Crystal & Symmetry & Case & Functional & Remark & Result \\
\hline
BaY$_2$S$_3$ & P-3m1 & - & r²SCAN & - & lattice constant a 4.033 Å; lattice constant c 10.31 Å \\
Li4OsH6 & R-3c & Co substituting for Os, 1 in 4 & vdW-DF-cx & - & net spin moment of the cell 0.999 μB; largest spin moment on one atom 0.503 μB \\
Ba$_2$Ca$_2$As$_2$O & I4/mmm & S$_{\mathrm{As}}$ defect, site fraction 1/10 & r²SCAN & - & calculated widest gap near the Fermi level 0.876 eV; calculated gap between filled and empty levels 0.000 eV \\
Heusler MnRh$_2$Al & - & (110)-oriented surface, film thickness 6.3 Å & r²SCAN & - & surface energy 2.1 J/m² \\
TaNb$_2$W$_5$ & Cmcm & - & r²SCAN & - & volume 17 Å³ per atom \\
MgPdGa & P-62m & (10-10)-oriented surface, film thickness 21.3 Å & r²SCAN & - & surface energy 1.1 J/m² \\
TiIrRhIn & I-4m2 & Sn substituting for In, 1 in 8 & PET-MAD-S 1.6 (machine-learned potential) & - & substitution energy 0.0 eV \\
ordered In$_{0.125}$Ga$_{0.375}$Al$_{0.5}$As & Cm & Ge$_{\mathrm{As}}$ defect (site 5 of 8), site fraction 1/24 & r²SCAN & doubtful & substitution energy 2.0 eV \\
YScO$_4$ & Cm & (010)-oriented surface, film thickness 7.1 Å & HSE06 & - & calculated smallest direct gap 4.106 eV \\
Ta$_3$Au$_2$ & I4/mmm & V$_{\mathrm{Ta}}^{0}$ defect (next to 2 Au and 12 Ta), in the tantalum-rich limit, using a cell of 25 atoms & HSE06 & doubtful: it includes the strain energy of another functional's geometry & formation energy 3.5 eV \\
PtTeCl$_2$ & P-1 & - & rev-vdW-DF2 & - & electron effective mass 0.54 electron masses \\
Cu$_2$ZnSnS$_4$ & I-42m & Nb$_{\mathrm{Sn}}$ defect, site fraction 1/4 & B3LYP & - & calculated widest gap near the Fermi level 0.997 eV; calculated gap between filled and empty levels 0.997 eV; net spin moment of the cell 1 μB; largest spin moment on one atom 0.666 μB \\